{"compound": "monoclinic ordered In0.375Al0.625N", "space_group": "Pm, #6", "system": "neutral missing N atom (site 6 of 8), 32-atom cell", "method": "r2SCAN+D4", "remark": "doubtful: the moment doesn't fit the electron count, so bands are partly filled on this k-mesh", "net spin moment of the cell [μB]": 0.501, "largest spin moment on one atom [μB]": 0.029}
{"compound": "orthorhombic ordered Sn0.5Si0.5O2", "space_group": "Cmmm, #65", "system": "neutral missing Sn atom, under +1.5% of biaxial strain in the (001) plane ({001} on the underlying tetragonal axes), 24-atom cell", "method": "DFT (LDA)", "remark": "doubtful", "net spin moment of the cell [μB]": 0.000}